First-principles data

* Al1 Bi1 Cd1 Se1 in R3m, rhombohedral: hybrid DFT (HSE06) calculated E_gap 0.36 eV